Simulation summary

Calculations on an N atom (in F2N; bonded to 2 F, and to Ti of the surface) of reacted NF3 (split into F2N (on Ti) and F (on Ti)) on (111)-oriented TiN with O on every N site of the next growth layer and H attached to one of every three such O atoms (adsorbed at a surface density of 1.08 × 10¹⁴ per cm²) with RPBE ΔSCF on r²SCAN+rVV10 geometries (remark: its lab check passed, but had no case like this; an idealized termination; other products may be lower) yield a N 1s core-level binding energy (CLBE, Fermi-level reference, aligned to one measured peak) of 400.56 eV and a ΔBE(N 1s) vs. the substrate peak of 3.34 eV.
Calculations on Pt5SiSb (space group P4/mmm, #123) (r2SCAN-relaxed structure) with HSE06 + Boltzmann transport with a constant mean free path (remark: the same calculation in r2SCAN missed its lab check) yield a low-field ordinary Hall constant at 295 K for a field applied along the a direction (positive if hole-like) of -4.14 ×10⁻¹⁰ m³/C, a RH (ordinary, B → 0, B ∥ c, T = 295 K, negative if electron-like) of -2.62 ×10⁻¹⁰ m³/C and an ordinary RH at 295 K (low-field limit, directional average, negative if electron-like) of -3.63 ×10⁻¹⁰ m³/C.
With rev-vdW-DF2//r²SCAN+rVV10, we obtain for the reaction Y* + 3 F* + H2(g) → Y vacancy + YHF2(g) + HF(g) at a top Y atom (originally bonded to 8 F) on (010)-oriented YF3 surface (1.66 nm² slab cell) (remark: r2SCAN+rVV10 missed its lab check on which materials etch) an overall ΔE per removed atom of 7.96 eV.
Calculations on SiH overlayer on Rh(111) (slab cell with a surface area of 1.01 nm²) with rev-vdW-DF2 (remark: the surface itself rearranges) yield a φ (coverage 11.9 nm⁻²) of 4.22 eV and an average Bader charge per adsorbate at a coverage of 11.9 nm⁻² of 0.71 e.
Calculations on the band of the Si-O stretch of OH bonded to Ru and Si (mixed with the motion of the slab's own bonds; bend of CH bonded to two C and Ru; one mode per cell) at the reacting site after the step O-H* + Ru(EtCp)(dmpd) → O-Ru(EtCp)* + Hdmpd (dmpd = 2,4-dimethylpentadienyl) on (101)-oriented alpha-cristobalite SiO2 with 4.9 Q3 Si-OH surface sites per nm² (1.6 nm² per periodic cell) with rev-vdW-DF2 (remark: such values missed their lab check in r2SCAN+rVV10; the product may have lower forms) yield a harmonic normal-mode frequency of 821 cm-1.
With PBEsol on r²SCAN+rVV10 geometries, we obtain for a free-standing (001) film of 6 cation layers cut from polar orthorhombic (Pca21) ZrO2 (polar axis c, 1×2 cell, with 3 × (F⁻ added on the positive face and O replaced by F on the negative face) per 53 Å² cell) (remark: not checked against measurements; includes the effect of the field from its faces' net charge) a slab excess energy over the bulk crystal and isolated HF and H2O at 0 K, divided by the combined area of both faces of 0.432 J m⁻² and an energy measured from bulk monoclinic (P21/c) and reservoirs of free HF and H2O at 0 K of 172.2 meV per cation.
With r²SCAN-D4//ωB97X-D3(BJ), we obtain for the gas-phase dissociative electron attachment e⁻ + NbO(NH2)3 → NbO(NH2)2⁻ + NH2 (remark: not checked against measurements; a structure keeps a stray imaginary mode) a 0 K thermochemical limit for the reaction of 3.44 eV.
With LC-ωPBE-D3(BJ)/SMD//B3LYP-D4, we obtain for HF + SiH(SiH3)(OSiH3)2 → SiF(SiH3)(OSiH3)2 + H2 (in water) (un-ionized molecules at 1 M in pure water, without explicit solvation) (remark: checked against only a few measurements; the continuum hydrates HF too weakly) a reaction Gibbs energy ΔrG at 25 °C of -121.0 kJ/mol.
With harmonic transition-state theory on rev-vdW-DF2, we obtain for the reaction MoHCp2* → MoH(Cp)* + (Cp)* on Si-terminated hexagonal MoSi2(10-11) (remark: this method missed its lab check on barriers; the surface itself rearranges; a stray imaginary mode, so a lower structure may lie near; no saddle was found on the path) a log10 k_fwd (s⁻¹) at 200 °C of 12.2, a log10 k_fwd (s⁻¹) at 300 °C of 12.7 and a log10 k_fwd (s⁻¹) at 400 °C of 13.0.
With r²SCAN+rVV10, we obtain for acetylacetone (enol) adsorbed on bare monoclinic HfO2(-111) (coverage 0.76 per nm², reacted: split into C5H7O2 (on Hf) and H (on O), 1 O-H bond opened) (remark: other products may be lower) an adsorption energy of the reacted state relative to the gas-phase molecule (negative if exothermic) of -2.88 eV.
With DFT (PBEsol), we obtain for the band of the scissor of BH2 bonded to Si (one mode per cell) at the reacting site after the step BH3(g) → BH2* + H* (at two bonded surface atoms (bare Si and bare Si)) on otherwise hydrogen-covered silicon (110) face (1.3 nm² per periodic cell) (remark: not checked against measurements; the product may have lower forms) an IIR per cell (E ⊥ surface) of 6.9 km/mol.
Calculations on N replacing O (NO) in IGZO (InGaZnO4) (space group P2/m, #10) (Ga and Zn ordered in rows, charge 0, spin 1/2, on the O site with 2 Ga and 2 Zn at a mean 2.03 Å, about Cs symmetry, nucleus: Ga with 4 O at 1.87 to 2.20 Å and 1 N at 1.92 Å, 1.92 Å from the atom with the most spin, mean of 2 alike) with DD-PBE0 on HSE06 geometries yield an integrated spin magnetization in the atom's Voronoi volume of -0.007 electrons.
Calculations on the gas-phase reaction CuCl2 → CuCl + Cl with PBE0-D3(BJ) yield a reaction enthalpy for bond cleavage at 298 K of 267.6 kJ/mol and a reaction entropy at 298 K and 1 bar of 121 J/(mol K).
Calculations on the reaction [C5H7O2]* + Ru(tmm)(CO)3 → [C5H7O2]Ru(tmm)(CO)2* + CO (Ru(tmm)(CO)3 = tricarbonyl(trimethylenemethane)ruthenium) at a full inhibitor layer of acetylacetone (enol) (bound by Hacac → C5H7O2* + ½ H2; 3.3 per nm²) on bare Mo(110) (1.54 nm² cell) with rev-vdW-DF2//r²SCAN+rVV10 (remark: not checked against measurements) yield a final-state energy with products adsorbed, relative to reactants at infinite separation of 2.31 eV and a ΔEr for non-interacting reactants going to non-interacting products of 2.33 eV.
With B3LYP-D4/C-PCM, we obtain for the intermediate in the aqueous cleavage of the P-O bond of [PH(O)2-OCH2CH3]⁻ by OH⁻ (3 further explicit waters, etchant at 1 mol/L, associative path; at this point: adduct) (remark: continuum solvation is poor at so high a charge) a distance between the central P and the leaving O of 1.899 angstrom.
With DFT (r2SCAN), we obtain for an extra Cl atom in amorphous Ti37Al27C36 (in one cell, at the highest saddle of the easiest endless path, with nearby atoms Al 2.22, Al 2.26, Ti 2.35, Al 2.54 Å away, without zero-point energy) (remark: not checked against measurements; for H in metallic glasses such barriers are mostly above the measured ones; a learned potential made the glass) a permeation activation energy (per atom, referenced to gas-phase Cl2) of 1.94 eV.
With DFT (PBEsol), we obtain for P solute atom at the Σ3 (112) symmetric tilt grain boundary about [1-10] in fcc Cu (areal solute density 1/0.63 nm⁻²) (remark: the same calculation in r2SCAN missed its lab check) an E_seg at the most favorable segregation site, relative to a substitutional site in bulk Cu (negative if bound) of -0.33 eV.
With B2GP-PLYP-D3(BJ)//ωB97X-D3(BJ), we obtain for the gas-phase dissociative ionization e⁻ + BMe2(NMe2) → BMe(NMe2) + CH3⁺ + 2 e⁻ (remark: not checked against measurements) a 0 K thermochemical limit for the reaction of 14.01 eV.
Calculations on solid Ga(py)Br3 (molecular crystal, space group P21/c, 4 formula units per primitive cell) with rev-vdW-DF2 yield a D_calc of 2.616 g cm⁻³ and a unit-cell length along the unique axis of 16.160 angstrom.
Calculations on the reaction AsH3(g) → AsH2* + H* (dissociative adsorption) at the two atoms of one dimer (bare As and bare As) on clean β2(2×4) reconstruction of GaAs(001) (outermost-layer dimer, 2.55 nm² slab cell) with RPBE//r²SCAN+rVV10 (remark: not checked against measurements; the adsorbed state is at another site) yield a binding energy before reaction (negative if bound) of -0.05 eV.
With ωB97X-D3(BJ), we obtain for gaseous c-C4H3F5⁻ (doublet, much stretched, anion of: 1,1,2,2,3-pentafluorocyclobutane) (remark: the ion is at best metastable) an algebraically smallest Hirshfeld charge of an individual fluorine atom of -0.55 e, a most positive fluorine Hirshfeld atomic charge of -0.10 e, a minimum F atomic spin population (Hirshfeld) of 0.00 and a highest Hirshfeld spin population among the fluorine atoms of 0.20.
Calculations on PtAl (space group P2_13, #198) (0.2 at.% Pt-rich) with PBEsol + transition-state theory with r²SCAN vibrations (remark: the same calculation in r2SCAN missed its lab check on diffusion in compounds; a lower path may exist) yield a diffusion activation energy Q of Al for net transport, not tracer diffusion, at 300 °C of 2.12 eV, a base-10 logarithm of the net-transport diffusion coefficient of aluminum, as distinct from its tracer value, in cm²/s at 100 °C of -31.2, a base-10 logarithm of the net-transport diffusion coefficient of aluminum, as distinct from its tracer value, in cm²/s at 300 °C of -21.3 and a base-10 logarithm of the net-transport diffusion coefficient of aluminum, as distinct from its tracer value, in cm²/s at 400 °C of -18.5.
Calculations on the gas-phase ion-pair formation e⁻ + Htriaz → (CH3)2CHNN⁻ (as loosely held pieces) + NHiPr⁺ (rearranged) + e⁻ (parent molecule: 1,3-diisopropyltriazene) with PBE0-D3(BJ)//ωB97X-D3(BJ) (remark: not checked against measurements) yield a 0 K thermochemical limit for the reaction of 6.38 eV.
Calculations on wurtzite-type Al0.75Sc0.25N with gallium substituted on 16.7% of the cation sites ((0001) film, +1% epitaxial strain, one Al28Sc12Ga8N48 SQS supercell) with DFT-LDA (remark: the same calculation in r2SCAN+rVV10 missed its lab check) yield a high-frequency dielectric constant perpendicular to the c axis of 5.36 and an electronic contribution-only relative permittivity ε∞,33, 3 ∥ c of 5.61.